Calculated properties

[r2SCAN+rVV10] H/Ge(111) at a coverage of one H on every top-layer Ge atom, etch step (*Ge)GeH2F + H2O(g) → *GeH + GeH2F(OH)(g) (H2O breaking the last Ge-Ge back bond), 1.25 nm² cell: Ge–H distance of the newly created bond at the product geometry = 1.54 Å